DFT results

Task: estimate the r2SCAN+rVV10 result for the band of the umbrella of CH3 bonded to Si (3 modes per cell) at the reacting site before the step O-SiMe3* + Si2Cl6 → O-Si(SiCl3)Cl2* + SiMe3Cl (earlier: SiMe3(NMe2) binds at O-H and loses NMe2 as HNMe2; SiCl3 = trichlorosilyl) on α-cristobalite SiO2(101) with 4.9 single silanols per nm² (1.6 nm² cell) (remark: not checked against measurements).
Answer: infrared intensity (per cell, field normal to the surface) 19 km/mol

Task: estimate the rev-vdW-DF2 result for the band of the symmetric C-H stretch of CH3 bonded to C (one mode per cell) at the reacting site after the step Si-H* + Ru(EtCp)(dmpd) → Si-Ru(EtCp)* + Hdmpd (dmpd = 2,4-dimethylpentadienyl) on Si(100)-(2×1), with one H on each dimer atom (1.2 nm² cell) (remark: not checked against measurements; the product may have lower forms).
Answer: infrared intensity (per cell, field normal to the surface) 1.6 km/mol

Task: estimate the r2SCAN+rVV10 result for the band of the symmetric N-H stretch of weakly hydrogen-bonded NH2 bonded to Si (5 modes per cell) at the reacting site before the step N-MoF5* + NH3 → N-MoF4(NH2)* + HF (earlier: MoF6 binds at N-H and loses F as HF; one surface proton had also moved) on β-Si₃N₄(0001) with 6.0 NH₂/nm² and 6.0 NH/nm² (cell area 1.5 nm²) (remark: not checked against measurements).
Answer: infrared intensity (per cell, field normal to the surface) 32 km/mol